Simulation summary

Task: estimate the r2SCAN+U+rVV10 result for MnOF2 (P-1).
Answer: effective density of states in the valence band at 300 K 2.2e+21 cm⁻³ and separation of the two highest valence bands in the VBM spin channel 0.01 eV

Q: What does r2SCAN with spin–orbit coupling give for VSe2 (C2/m, No. 12)?
A: The Se orbital moment for magnetization along the b axis is 0.009 μ_B, the μ_orb of V (spins ∥ [1 0 0.09]) is -0.015 μ_B and the μ_orb of Se (spins ∥ [1 0 0.09]) is 0.008 μ_B.

Q: What does r2SCAN with HSE06 band edges give for a S_N center in Hf3O3N2 (Cmcm, No. 63)?
A: The transition level ε(+1/-1) measured down from the CBM is 1.28 eV, the transition level ε(-1/-2) measured down from the CBM is 0.52 eV and the transition level ε(-2/-3) measured down from the CBM is 0.24 eV.

Task: estimate the r2SCAN with HSE06 band edges result for a Mn_Zn center in Ga3ZnON3 (P1, No. 1) (lattice site 1a (0.49 0.5 0.5), host decomposition products as atomic reservoirs).
Answer: midgap formation energy 0.41 eV

Q: What does r²SCAN give for the 197Au Mössbauer parameters of AlAu2Nb2 (Cmmm, No. 65)?
A: The ΔE_Q(Au) is 2.51 mm/s, the EFG tensor eigenvalue V_zz for Au is 22.6 ×10²¹ V/m² and the EFG asymmetry parameter η at the Au site is 0.55.

Task: estimate the r²SCAN result for Be2Ir2CoFeSi2 (P-4m2, No. 115).
Answer: EFG tensor eigenvalue V_zz for Si -0.34 ×10²¹ V/m²

Task: estimate the r2SCAN with HSE06 band edges result for a Zn_i center in ZnMgO2 (Pmc2_1, No. 26) (remark: further charges may be stable).
Answer: transition level ε(+2/+1) measured from the VBM 3.56 eV, transition level ε(+2/+1) measured down from the CBM 0.30 eV, transition level ε(+1/0) measured from the VBM 3.57 eV and transition level ε(+1/0) measured down from the CBM 0.29 eV

Task: estimate the r²SCAN result for CoVSi (Pnma, No. 62).
Answer: shortest Co–Si bond length 2.23 Å and shortest V–Si bond length 2.51 Å